Calculated properties

LaO₄Ta in P4̄m2, #115 (at the lattice parameters of LuTaO₄) was studied in GGA-PBEsol, where its effective mass of electrons equals 0.71 m0.